TbCd₂Sn intermetallic in P4/mmm, no. 123; r2SCAN+rVV10; rigidity modulus: 43 GPa; elastic modulus: 106 GPa
LiSc₂Os intermetallic in Fm3̄m, no. 225; r2SCAN+rVV10; rigidity modulus: 39 GPa; elastic modulus: 103 GPa
yttrium indium oxide Y₄In₂O in I4/mmm, no. 139; r2SCAN; rigidity modulus: 44 GPa; elastic modulus: 110 GPa
Zr₁₀MnBi₅ intermetallic in I422, no. 97; r2SCAN; rigidity modulus: 50 GPa; elastic modulus: 130 GPa